Simulation summary

r2SCAN with spin–orbit coupling run on CaP3 [P-1] (remark: The undoped crystal's own electrons and holes change the coefficient by 10 μV/K or more up to 10¹⁹ per cm³ at 300 K, up to 10²⁰ at 600 K and up to 10²⁰ at 900 K, and the second set's often at heavier doping and lower temperature too. Those values, of which some even have their sign reversed, hang on the gap, and on giving electrons and holes the same relaxation time. r2SCAN usually makes a gap too narrow. HSE06 gives these bands a gap of 0.33 eV) finished: undoped carriers of each sign (300 K) = 3.3e+18 per cm³, undoped carriers of each sign (600 K) = 1.2e+19 per cm³, undoped carriers of each sign (900 K) = 2.6e+19 per cm³
HSE06 with spin–orbit coupling run on C15 Laves phase BaPd2 finished: undoped carriers of each sign (300 K) = 4.2e+20 per cm³, undoped carriers of each sign (600 K) = 4.8e+20 per cm³, undoped carriers of each sign (900 K) = 5.6e+20 per cm³
r2SCAN with spin–orbit coupling run on CaMg2Sb2 [#164] (remark: The undoped crystal's own electrons and holes change the coefficient by 10 μV/K or more up to 10¹⁸ per cm³ at 900 K, and the second set's often at heavier doping and lower temperature too. Those values hang on the gap, and on giving electrons and holes the same relaxation time. r2SCAN usually makes a gap too narrow. HSE06 gives these bands a gap of 1.14 eV) finished: undoped carriers of each sign (600 K) = 2.5e+15 per cm³, undoped carriers of each sign (900 K) = 1.3e+17 per cm³
HSE06 with spin–orbit coupling run on Bi2Se3 [#12] finished: undoped carriers of each sign (300 K) = 2.1e+14 per cm³, undoped carriers of each sign (600 K) = 1.8e+17 per cm³, undoped carriers of each sign (900 K) = 2.4e+18 per cm³
r2SCAN with spin–orbit coupling run on Ge4SiS6 [#9] finished: undoped carriers of each sign (900 K) = 7.8e+15 per cm³
r2SCAN with spin–orbit coupling run on MgGeP2 [#115] (remark: The undoped crystal's own electrons and holes change the coefficient by 10 μV/K or more up to 10¹⁸ per cm³ at 600 K and up to 10¹⁹ at 900 K, and the second set's often at heavier doping and lower temperature too. Those values, of which some even have their sign reversed, hang on the gap, and on giving electrons and holes the same relaxation time. r2SCAN usually makes a gap too narrow. HSE06 gives these bands a gap of 1.01 eV) finished: undoped carriers of each sign (300 K) = 5.4e+14 per cm³, undoped carriers of each sign (600 K) = 4.2e+17 per cm³, undoped carriers of each sign (900 K) = 5.1e+18 per cm³
r2SCAN with spin–orbit coupling run on DyCuSn [#186] (remark: The undoped crystal's own electrons and holes change the coefficient by 10 μV/K or more up to 10²⁰ per cm³ at 300 K, up to 10²⁰ at 600 K and up to 10²¹ at 900 K, and the second set's often at heavier doping and lower temperature too. Those values, of which some even have their sign reversed, hang on the overlap, and on giving electrons and holes the same relaxation time. r2SCAN can close a real gap. In the DFT code and without spin-orbit coupling, HSE06 gives these bands no gap) finished: undoped carriers of each sign (300 K) = 4.3e+20 per cm³, undoped carriers of each sign (600 K) = 4.6e+20 per cm³, undoped carriers of each sign (900 K) = 5.1e+20 per cm³
r2SCAN with spin–orbit coupling run on Ba4As2S [#122] finished: undoped carriers of each sign (900 K) = 3.5e+16 per cm³
r2SCAN with spin–orbit coupling run on In7GeIrO8 [#216] (remark: The undoped crystal's own electrons and holes change the coefficient by 10 μV/K or more up to 10¹⁸ per cm³ at 600 K and up to 10²⁰ at 900 K, and the second set's often at heavier doping and lower temperature too. Those values, of which some even have their sign reversed, hang on the gap, and on giving electrons and holes the same relaxation time. r2SCAN usually makes a gap too narrow. HSE06 gives these bands a gap of 1.29 eV; The holes are so heavy that they may hop rather than move in bands, which the calculation assumes) finished: undoped carriers of each sign (600 K) = 9.4e+16 per cm³, undoped carriers of each sign (900 K) = 1.6e+18 per cm³
r2SCAN with spin–orbit coupling run on CdZnGe2As4 [I-4] (remark: The undoped crystal's own electrons and holes change the coefficient by 10 μV/K or more up to 10¹⁹ per cm³ at 600 K and up to 10¹⁹ at 900 K, and the second set's often at heavier doping and lower temperature too. Those values, of which some even have their sign reversed, hang on the gap, and on giving electrons and holes the same relaxation time. r2SCAN usually makes a gap too narrow. HSE06 gives these bands a gap of 0.69 eV) finished: undoped carriers of each sign (300 K) = 7.5e+15 per cm³, undoped carriers of each sign (600 K) = 3.1e+17 per cm³, undoped carriers of each sign (900 K) = 1.7e+18 per cm³
HSE06 with spin–orbit coupling run on BiSb3Te6 [#8] finished: undoped carriers of each sign (300 K) = 4e+17 per cm³, undoped carriers of each sign (600 K) = 6.2e+18 per cm³, undoped carriers of each sign (900 K) = 2.2e+19 per cm³
r2SCAN with spin–orbit coupling run on AgBSe2 [C2/c] finished: undoped carriers of each sign (900 K) = 3.4e+16 per cm³
r2SCAN with spin–orbit coupling run on PtGeSe [Pca21] (remark: The undoped crystal's own electrons and holes change the coefficient by 10 μV/K or more up to 10¹⁸ per cm³ at 600 K and up to 10¹⁹ at 900 K, and the second set's often at heavier doping and lower temperature too. Those values, of which some even have their sign reversed, hang on the gap, and on giving electrons and holes the same relaxation time. r2SCAN usually makes a gap too narrow. HSE06 gives these bands a gap of 0.86 eV) finished: undoped carriers of each sign (300 K) = 7.6e+13 per cm³, undoped carriers of each sign (600 K) = 1.2e+17 per cm³, undoped carriers of each sign (900 K) = 2.2e+18 per cm³
r2SCAN with spin–orbit coupling run on Mg2Cd3Se5 [#119] finished: undoped carriers of each sign (900 K) = 6.9e+14 per cm³
HSE06 with spin–orbit coupling run on Cu2MoS4 [P-42m] finished: undoped carriers of each sign (900 K) = 4e+15 per cm³
HSE06 with spin–orbit coupling run on hexagonal Li3P [#194] finished: undoped carriers of each sign (900 K) = 2.7e+16 per cm³
r2SCAN with spin–orbit coupling run on Bi2Te3 [#12] (remark: The undoped crystal's own electrons and holes change the coefficient by 10 μV/K or more up to 10¹⁹ per cm³ at 300 K, up to 10²⁰ at 600 K and up to 10²⁰ at 900 K, and the second set's often at heavier doping and lower temperature too. Those values, of which some even have their sign reversed, hang on the gap, and on giving electrons and holes the same relaxation time. r2SCAN usually makes a gap too narrow. HSE06 gives these bands a gap of 0.13 eV) finished: undoped carriers of each sign (300 K) = 3.4e+18 per cm³, undoped carriers of each sign (600 K) = 2.2e+19 per cm³, undoped carriers of each sign (900 K) = 6.1e+19 per cm³
r2SCAN with spin–orbit coupling run on BaAg2SiSe4 [#121] (remark: The undoped crystal's own electrons and holes change the coefficient by 10 μV/K or more up to 10¹⁸ per cm³ at 900 K, and the second set's often at heavier doping and lower temperature too. Those values hang on the gap, and on giving electrons and holes the same relaxation time. r2SCAN usually makes a gap too narrow. HSE06 gives these bands a gap of 1.21 eV) finished: undoped carriers of each sign (600 K) = 1.2e+16 per cm³, undoped carriers of each sign (900 K) = 2.4e+17 per cm³
r2SCAN with spin–orbit coupling run on SrAg2SnS4 [#23] (remark: The undoped crystal's own electrons and holes change the coefficient by 10 μV/K or more up to 10¹⁸ per cm³ at 600 K and up to 10¹⁹ at 900 K, and the second set's often at heavier doping and lower temperature too. Those values hang on the gap, and on giving electrons and holes the same relaxation time. r2SCAN usually makes a gap too narrow. HSE06 gives these bands a gap of 1.11 eV) finished: undoped carriers of each sign (300 K) = 1.1e+14 per cm³, undoped carriers of each sign (600 K) = 7.8e+16 per cm³, undoped carriers of each sign (900 K) = 9.5e+17 per cm³
HSE06 with spin–orbit coupling run on K2SiAs2 [#72] finished: undoped carriers of each sign (900 K) = 4.7e+15 per cm³
r2SCAN with spin–orbit coupling run on YRhGe2 [#71] (remark: The undoped crystal's own electrons and holes change the coefficient by 10 μV/K or more up to 10²¹ per cm³ at 300 K, up to 10²¹ at 600 K and up to 10²¹ at 900 K, and the second set's often at heavier doping and lower temperature too. Those values, of which some even have their sign reversed, hang on the overlap, and on giving electrons and holes the same relaxation time) finished: undoped carriers of each sign (300 K) = 4.9e+21 per cm³, undoped carriers of each sign (600 K) = 4.9e+21 per cm³, undoped carriers of each sign (900 K) = 4.9e+21 per cm³
HSE06 with spin–orbit coupling run on CuInS2 [#160] finished: undoped carriers of each sign (300 K) = 3.6e+18 per cm³, undoped carriers of each sign (600 K) = 1.4e+19 per cm³, undoped carriers of each sign (900 K) = 2.9e+19 per cm³
r2SCAN with spin–orbit coupling run on Sr3GaP3 [Cmce] (remark: The undoped crystal's own electrons and holes change the coefficient by 10 μV/K or more up to 10¹⁸ per cm³ at 900 K, and the second set's often at heavier doping and lower temperature too. Those values hang on the gap, and on giving electrons and holes the same relaxation time. r2SCAN usually makes a gap too narrow. HSE06 gives these bands a gap of 1.37 eV) finished: undoped carriers of each sign (600 K) = 3.4e+15 per cm³, undoped carriers of each sign (900 K) = 2.1e+17 per cm³
r2SCAN with spin–orbit coupling run on ZrPtGe [#62] (remark: The undoped crystal's own electrons and holes change the coefficient by 10 μV/K or more up to 10²⁰ per cm³ at 300 K, up to 10²¹ at 600 K and up to 10²¹ at 900 K, and the second set's often at heavier doping and lower temperature too. Those values, of which some even have their sign reversed, hang on the overlap, and on giving electrons and holes the same relaxation time. HSE06 gives these bands no gap) finished: undoped carriers of each sign (300 K) = 9.4e+19 per cm³, undoped carriers of each sign (600 K) = 1.8e+20 per cm³, undoped carriers of each sign (900 K) = 3.4e+20 per cm³